Crystal  Symmetry  System  Theory  Remark  Result
K4AgAuAs2  C2/m, monoclinic  -  PBEsol  -  aggregate compressional wave velocity V_P 2.980 km s⁻¹; transverse elastic wave velocity in the polycrystal 1.633 km s⁻¹; Debye temperature (elastic) 176.8 K
SrCu2S2  I4/mmm  (101) surface, 10.7 Å film  PET-OMat-S (machine-learned potential)  -  surface energy γ 0.53 J/m²
P-AuBr  -  two-dimensional crystal, layer count 3  r²SCAN+D3(BJ)  -  calculated band gap 1.95 eV
MgZnO2  P-4m2  -  PBE  -  V/N 12.3 A^3/atom
Al4Sb3N  P-43m, cubic  -  rev-vdW-DF2  -  formation energy per atom -0.21 eV per atom
Ta2O5  Cmmm, orthorhombic  (010) surface, t_film = 19.7 Å  PBE  -  surface energy γ 0.61 J/m²
NbW3S7Se  P3m1, trigonal  chlorine at the sulfur position (ClS) (site 1 of 7), 1/21 substitution  rev-vdW-DF2  doubtful: the average over energy may be far from the value at the Fermi level itself, and can even change the other way  density of states within about 0.4 eV of the Fermi energy 0.190 states/eV per atom
ZrNbO4  P-4m2, tetragonal  phosphorus at the oxygen position (PO) (next to 2 Nb), 1/16 substitution  PW91  doubtful: it includes the strain energy of another functional's geometry  substitution energy 5.28 eV
ThSc3As4  Pm-3m, cubic  lanthanum at the thorium position (LaTh), 1/4 substitution  TPSS  doubtful: it includes the strain energy of another functional's geometry  substitution energy -0.06 eV
YNi2B2C  I4/mmm, tetragonal  -  LDA  -  density of states within about 0.4 eV of the Fermi energy 0.393 states/eV per atom
InI  Cmcm, orthorhombic  (001) surface, t_film = 11.7 Å  PBEsol  -  ionization potential (IP) 5.12 eV
B20 OsSi  -  (001) surface, t_film = 7.1 Å  revPBE  -  work function φ 4.69 eV